Computed values

With HSE06, we obtain for a Hf–vacancy defect pair (Hf$_{\mathrm{Ge}}$–V$_{\mathrm{O}}$) in α-quartz germanium dioxide (charge +1, spin 1/2, about C1 symmetry, nucleus: Ge with 3 O at 1.77 to 1.78 Å, with the most spin) (remark: this charge is never the stable one; the isotropic part lacks core polarization) a ⁷³Ge A-tensor principal component with the smallest absolute value of -627 MHz, a germanium-73 hyperfine tensor eigenvalue with the middle absolute value of -628 MHz and a ⁷³Ge principal hyperfine coupling constant (largest in magnitude) of -695 MHz.